DFT results

OH-terminated α-cristobalite SiO2(101), 4.9 single SiOH/nm², reaction O-Ni(C5H5)* + HCOOH → O-Ni(O2CH)* + CpH (co-reactant's ligand exchange; following O-H* + NiCp2 → O-Ni(C5H5)* + CpH; the grafted Ni is bonded to one O of the surface), in-plane supercell area 1.63 nm²
functional: rev-vdW-DF2//r2SCAN+rVV10
remark: r2SCAN+rVV10 missed its lab check on barriers; a barrierless path may exist; a higher saddle may lie on the way; a spin crossing wasn't calculated
activation barrier relative to the adsorbed state: 0.61 eV
saddle-point energy relative to the separated reactants: -0.10 eV
reverse reaction barrier relative to the adsorbed product state: 0.74 eV

amorphous Ga-Zn mixed oxide with a molar Ga-to-Zn ratio of 2:1, O atom (neighbours Ga at 1.83 Å (which has 4 O), Ga at 1.83 Å (3 O), Zn at 1.97 Å (4 O); 2.88 Å from the defect) at an O vacancy (charge +1; the missing O was bonded to 2 Ga and 1 Zn; nearest metals Ga at 1.9 Å, Zn at 2.5 Å, Zn at 2.9 Å, Ga at 3.2 Å and Ga at 3.5 Å)
functional: LAK on r2SCAN geometries
remark: a learned potential made the glass; this form is never the stable one in HSE06
atomic s spin population ρs in the PAW sphere: 0.008 electrons
p contribution to the atom's net spin in its projector augmented-wave (PAW) sphere: 0.073 electrons

MgAl2O4 with an amorphous structure, one He atom
functional: rev-vdW-DF2 on r2SCAN+rVV10 geometries
remark: not checked against measurements; a learned potential made the glass
median permeation barrier over 5 cells (highest point on the lowest-barrier path through the glass, relative to the free gas): 1.65 eV
median diffusion barrier over 5 cells (highest point on the lowest-barrier path through the glass, relative to the lowest-energy site): 1.33 eV

amorphous GeO2, one H2 molecule, at one cell's bottleneck, in a ring of 7 Ge and 7 O atoms, centred 2.31 Å from the nearest atom of the undisturbed glass, closest contact H to O 2.49 Å, at the transition state
functional: r2SCAN+rVV10
remark: a learned potential made the glass; one of the path's saddles is unconfirmed, so the barrier may be too low
sum of the net Bader charges of the molecule's atoms: 0.00 e
bond length r of the molecule: 0.742 angstrom
largest atomic displacement u_max (glass atoms only): 0.37 angstrom
strain energy of the glass network: 0.08 eV

amorphous In-Zn mixed oxide with a molar In-to-Zn ratio of 1:5, O atom (bonded to 4 Zn at 1.95 to 2.01 Å), sample 6, generated by quenching, no defect introduced
functional: LAK on r2SCAN geometries
remark: such values missed their lab check; a learned potential made the glass
nuclear quadrupole coupling constant C_Q of ¹⁷O: 1.33 MHz

hexagonal Al1 N1 Ti2 (P63/mmc), Ir_Al
functional: PBEsol on r2SCAN geometries
remark: not checked against measurements
solution energy of Ir relative to bulk Ir and bulk Al: -0.16 eV

gas-phase ligand exchange Ir(hfac)(CO)2 + SiH3N(CH3)2 → Ir(N(CH3)2)(CO)2 + SiH3OC(CF3)(CHC(CF3)(O)), hfac: hexafluoroacetylacetonate
functional: transition-state theory with Eckart tunneling on PBE0-D3(BJ)//ωB97X-D3(BJ)
remark: not checked against measurements; a far lower saddle may exist
base-10 logarithm of the limiting high-pressure rate constant k∞ in cm³ molecule⁻¹ s⁻¹ at 100 °C: -25.6
base-10 logarithm of the limiting high-pressure rate constant k∞ in cm³ molecule⁻¹ s⁻¹ at 200 °C: -23.1
base-10 logarithm of the limiting high-pressure rate constant k∞ in cm³ molecule⁻¹ s⁻¹ at 300 °C: -22.1
base-10 logarithm of the limiting high-pressure rate constant k∞ in cm³ molecule⁻¹ s⁻¹ at 400 °C: -21.4

ZrO2 (polar orthorhombic Pca2₁) doped with La on 6.25% of the cation sublattice and charge-balanced by vacancies on 1.56% of O sites, in-plane cell vectors of the polar phase's (001) plane scaled by +2% biaxial strain, own orientation of lowest energy, one special quasi-random Zr30La2O63 cell
functional: r²SCAN
remark: not checked against measurements
shortest pseudocubic lattice parameter: 5.047 angstrom
length of the middle pseudocubic axis: 5.201 angstrom
length of the longest pseudocubic cell edge: 5.423 angstrom

tetragonal Al1 Ti1 (P4/mmm), Br bound to the Al vacancy, 8 Ti and 4 Al around the bromine atom
functional: r²SCAN
remark: run without spin, though r2SCAN would give the crystal moments
lowest of the three local vibrational mode energies of Br (host atoms fixed): 9 meV
Br vibrational energy ħω (middle of three modes, frozen host lattice): 13 meV
highest of the three localised-mode energies of bromine (frozen host): 13 meV

niobium at the coincidence-lattice interface between Ru(0001) and the Ta-terminated (0001) face of WC-type TaN, one impurity atom per 1.01 nm², near-coincidence match of 16:13 surface cells, in-plane rotation 13.9°, misfit accommodated by straining TaN 2.2% and 2.2%
functional: r²SCAN
remark: not checked against measurements; an idealized interface, with no sites tried inside the TaN; the host has moments that may be an artifact; the conductor would break within itself first
free-surface segregation energy of a solute from a substitutional site in bulk Ru to the TaN fracture surface (negative if bound): 0.93 eV

amorphous Ga-Zn mixed oxide with a molar Ga-to-Zn ratio of 1:1, O atom (bonded to 3 Ga; 3.00 Å from the defect) at an O vacancy (charge 0; the missing O was bonded to 2 Ga and 1 Zn; nearest metals Ga at 1.5 Å, Ga at 1.6 Å, Zn at 2.3 Å, Zn at 3.3 Å and Ga at 3.6 Å)
functional: HSE06 on r2SCAN geometries
remark: such values missed their lab check; a learned potential made the glass
nuclear quadrupole coupling constant C_Q of ¹⁷O: 6.09 MHz

H-Si(111) surface with each top Si atom singly terminated, etch step (*Si)3Si(CH3) + HF(g) → (*Si)2SiF(CH3) + *SiH (HF breaking the Si-Si back bond), A_cell = 1.15 nm²
functional: transition-state theory on r2SCAN+rVV10
remark: this method missed its lab check on barriers; a lower path may exist
common logarithm of the rate in s⁻¹ per empty site for crossing the barrier from the gas at 1 Torr and 25 °C: -26.2
common logarithm of the rate in s⁻¹ per empty site for crossing the barrier from the gas at 1 Torr and 250 °C: -13.7
common logarithm of the rate in s⁻¹ per empty site for crossing the barrier from the gas at 1 Torr and 600 °C: -6.9
log10 of the forward rate constant (s⁻¹) at 25 °C, starting from the adsorbed reactant: -20.2
log10 of the forward rate constant (s⁻¹) at 250 °C, starting from the adsorbed reactant: -6.7

monoclinic HfO2, Si_Hf–La_Hf complex, charge 0, spin 1/2, about C1 symmetry, nucleus: O with 3 Hf at 2.05 to 2.12 Å, 2.68 Å from the atom with the most spin
functional: HSE06
remark: a lower, rearranged state exists
l = 1 component of the spin population in the atom's PAW sphere: 0.017 electrons

cubic N1 Ta1 (Fm-3m), free-standing (110) nanofilm (thickness 0.47 nm), conduction along [1-10] at 300 K, 3 atomic planes thick
functional: RPBE on rescaled r2SCAN geometries
remark: not checked against measurements; functionals differ widely on its moments
ballistic conductance per unit width for a Fermi level shift of -0.2 eV: 8.04 G₀/nm
ballistic conductance per unit width for a Fermi level shift of -0.1 eV: 7.95 G₀/nm
ballistic conductance per unit width for a Fermi level shift of +0.1 eV: 6.75 G₀/nm
ballistic conductance per unit width for a Fermi level shift of +0.2 eV: 6.26 G₀/nm

4H-SiC (P63mc) with Se on 6.25% of the Si sites (3.0×10²¹ cm⁻³), periodic array of neutral dopants, site beside 4 C (quasi-cubic), at the undoped r2SCAN lattice, site symmetry m, no spin-orbit coupling
functional: HSE06 on r2SCAN geometries
remark: not checked against measurements; another form is close in energy, and other methods may prefer it
calculated energy gap between the highest occupied and lowest unoccupied bands of the doped cell on the k-point mesh: 0.521 eV

trigonal Al3 Ni2 (P-3m1), F bound to the Al vacancy, Al vacancy plus F, lowest of the inequivalent sites, 2 Al in the first shell, one Ni atom hopped from its own site onto an Al site, vacancy formation energy included, F reference HF minus released H2, removed Al relative to pure Al
functional: PBEsol on rescaled r2SCAN geometries
remark: not checked against measurements
solution energy without ZPE correction: 2.72 eV
energy of solution corrected for zero-point vibrations using r2SCAN frequencies: 2.65 eV